We ran GGA-PBEsol on cadmium carbodiimide (space group R-3m, #166) (remark: doubtful: it relaxed to a cell whose proportions differ from the given one's by over 8%) and found that its second-order elastic constant C11 is 119.4 GPa, its second-order elastic constant C12 is 61.50 GPa, its second-order elastic constant C13 is 81.27 GPa, its second-order elastic constant C33 is 264.3 GPa and its second-order elastic constant C44 is 11.79 GPa.

When PbZn3SSe3 (space group P3m1, #156) is calculated with MACE-MPA-0 (machine-learned potential), the second-order elastic constant C11 is 73.47 GPa, the second-order elastic constant C12 is 35.03 GPa, the second-order elastic constant C13 is 26.67 GPa, the second-order elastic constant C33 is 88.20 GPa and the second-order elastic constant C44 is -25.04 GPa.

When Cu2GaPSe4 (space group I-42m) is calculated with GGA-PBEsol (remark: doubtful: the cell is unstable against strain in DFT), the second-order elastic constant C11 is 84.81 GPa, the second-order elastic constant C12 is 63.33 GPa, the second-order elastic constant C13 is 59.05 GPa, the second-order elastic constant C33 is 62.93 GPa and the second-order elastic constant C44 is -24.91 GPa.

When Pd2AgSn (space group Fm-3m, #225) is calculated with SevenNet-0 (machine-learned potential), the second-order elastic constant C11 is 121.8 GPa, the second-order elastic constant C12 is 123.4 GPa and the second-order elastic constant C44 is 31.57 GPa.

We ran PET-OMAD-S+D3(BJ) (machine-learned potential) on NaLi2BN2 (space group I4/mmm, #139) (remark: doubtful: the cell is unstable against strain in DFT) and found that its second-order elastic constant C11 is 105.4 GPa, its second-order elastic constant C12 is 37.25 GPa, its second-order elastic constant C13 is 56.35 GPa, its second-order elastic constant C33 is 109.7 GPa and its second-order elastic constant C44 is -22.13 GPa.

When potassium tetrafluorogallate (space group P4/mmm, #123) is calculated with PET-MAD-S 1.6 (machine-learned potential) (remark: doubtful: the cell is unstable against strain in DFT), the second-order elastic constant C11 is 170.8 GPa, the second-order elastic constant C12 is 15.75 GPa, the second-order elastic constant C13 is 21.29 GPa, the second-order elastic constant C33 is 106.3 GPa and the second-order elastic constant C44 is -9.74 GPa.

We ran PET-OMat-S (machine-learned potential) on CaZn2SiAs (space group I4mm, #107) and found that its second-order elastic constant C11 is 115.8 GPa, its second-order elastic constant C12 is 17.40 GPa, its second-order elastic constant C13 is 37.82 GPa, its second-order elastic constant C33 is 104.7 GPa and its second-order elastic constant C44 is -3.79 GPa.

When Au2Mg3 (space group R-3m, #166) is calculated with PET-MAD-S 1.6 (machine-learned potential), the second-order elastic constant C11 is 64.06 GPa, the second-order elastic constant C12 is 44.33 GPa, the second-order elastic constant C13 is 54.73 GPa, the second-order elastic constant C33 is 120.5 GPa and the second-order elastic constant C44 is 27.30 GPa.